DFT results

When the (11-20) face of ordered Cd0.5Zn0.5S in No. 156 (film 7.9 angstroms in thickness) is calculated with HSE06+D3(BJ), the calculated min. direct gap is 3.318 eV.